Computed values

1. LiRuF4 (P21/c): DFT-r2SCAN other spins edge below the valence band top 0.26 eV, other spins edge above the conduction band bottom 0.58 eV